HISS gives the (100) surface of PbHg4Se5 [Imm2] (4.4 Å film) a calculated smallest direct gap of 2.619 eV.

GW (G0W0@r²SCAN) gives a film with its surfaces parallel to the (001) planes of Sr2SbBr (film thickness ~10 Å, {100}-oriented with respect to the parent cubic axes, Bi in place of the outermost Sb) a calculated smallest direct gap of 2.435 eV.

HSE gives the (101) surface of Cs2SeF4Cl2 [I4/m] (11.6 Å thin film) a calculated smallest direct gap of 4.050 eV.

MS1 predicts that Ga2AlB2P5 [Cm] has a calculated smallest direct gap of 1.458 eV.

r²SCAN+rVV10 predicts that the (010) surface of ScNbCo2Sb2 [Pmn21] (8.4 Å thin film) has a calculated smallest direct gap of 0.178 eV.

r²SCAN predicts that MgInBr3 [Pnma] has a calculated smallest direct gap of 2.640 eV.

r²SCAN gives the (11-20) surface of Sc2PBi [R-3m] (3.8 Å thin film) a calculated smallest direct gap of 0.908 eV.

HISS gives the (001) surface of Pb2SeO4F2 [C2/c] (8.3 Å thin film) a calculated smallest direct gap of 5.964 eV.

HSE gives the (110) surface of CoAsO4 [Imma] (10.0 Å thin film) a calculated smallest direct gap of 3.680 eV.

r²SCAN gives the (010) surface of Li2PbGeS3Se [Cm] (18.4 Å thin film) a calculated smallest direct gap of 2.537 eV.

SG4 gives the (100) surface of InAl2NP2 [Imm2] (9.4 Å thin film) a calculated smallest direct gap of 1.349 eV.

vdW-DF-cx predicts that MgY2F8 [C2/m] has a calculated smallest direct gap of 7.439 eV.

HSE predicts that the (010) surface of TlI3 [Pnma] (15.5 Å thin film) has a calculated smallest direct gap of 2.494 eV.

r²SCAN+rVV10+SOC gives K2LiGaAs2 [Cmce] a calculated smallest direct gap of 1.327 eV.

TM gives the (010) surface of Ca2AlBiO6 [P21/c] (11.1 Å thin film) a calculated smallest direct gap of 0.967 eV.

HSE gives the (001) surface of TlCl [Fm-3m] (12.7 Å thin film) a calculated smallest direct gap of 3.925 eV. Experiment gives bulk TlCl (CsCl structure, Pm-3m) a smallest direct gap of 3.41 eV (4.2 K, X6+ to X6-).